DFT results

α-Ga2O3, phosphorus dopant on a gallium site (PGa) by HSE06 hybrid DFT (remark: this charge state isn't settled) => r_min(P–O), charge state q = +2 1.68 Å, displacement of P from the lattice site in charge state +2 0.17 Å, r_min(P–O), charge state q = 0 1.68 Å, displacement of P from the lattice site in charge state 0 0.28 Å
cubic TiSrO3 (space group Pm-3m), phosphorus dopant on an oxygen site (PO) by r2SCAN meta-GGA => r_min(P–O), charge state q = +5 1.56 Å, displacement of P from the lattice site in charge state +5 0.89 Å, r_min(P–O), charge state q = +3 1.64 Å, displacement of P from the lattice site in charge state +3 0.75 Å, r_min(P–Ti), charge state q = -1 2.20 Å, displacement of P from the lattice site in charge state -1 0.23 Å
cassiterite (SnO2), phosphorus dopant on an oxygen site (PO) by HSE06 hybrid DFT (remark: this charge state isn't settled) => r_min(P–O), charge state q = +5 1.60 Å, displacement of P from the lattice site in charge state +5 1.66 Å, r_min(P–O), charge state q = +3 1.64 Å, displacement of P from the lattice site in charge state +3 1.37 Å, r_min(P–O), charge state q = +1 1.70 Å, displacement of P from the lattice site in charge state +1 0.92 Å
zinc indium gallium oxide ZnInGaO4 (space group R3m), phosphorus dopant on an oxygen site (PO), on the 3a site with 3 Ga neighbours at a mean 1.91 Å by DD-RSH-CAM => r_min(P–O), charge state q = +5 1.52 Å, displacement of P from the lattice site in charge state +5 1.49 Å, r_min(P–O), charge state q = +1 1.64 Å, displacement of P from the lattice site in charge state +1 0.70 Å, r_min(P–Ga), charge state q = -1 2.18 Å, displacement of P from the lattice site in charge state -1 0.43 Å
argutite (GeO2), phosphorus interstitial (P_i) by DD-RSH-CAM => r_min(P–O), charge state q = +5 1.51 Å, r_min(P–O), charge state q = +3 1.57 Å, r_min(P–O), charge state q = +1 1.72 Å, r_min(P–O), charge state q = -1 1.57 Å
ferroelectric TaLiO3 (space group R3c), phosphorus dopant on a lithium site (PLi) by r2SCAN meta-GGA => r_min(P–O), charge state q = +4 1.71 Å, displacement of P from the lattice site in charge state +4 0.30 Å, r_min(P–O), charge state q = +2 1.61 Å, displacement of P from the lattice site in charge state +2 1.25 Å
rutile (TiO2), phosphorus dopant on an oxygen site (PO) by DD-RSH-CAM (remark: this charge state isn't settled) => r_min(P–O), charge state q = +7 1.50 Å, displacement of P from the lattice site in charge state +7 2.65 Å, r_min(P–O), charge state q = +5 1.57 Å, displacement of P from the lattice site in charge state +5 1.60 Å, r_min(P–O), charge state q = +4 1.57 Å, displacement of P from the lattice site in charge state +4 1.58 Å
HfZrO4 (space group Cmmm), P on Zr's site by DD-RSH-CAM => r_min(P–O), charge state q = +1 1.54 Å, displacement of P from the lattice site in charge state +1 0.71 Å, r_min(P–O), charge state q = -1 1.65 Å, displacement of P from the lattice site in charge state -1 0.59 Å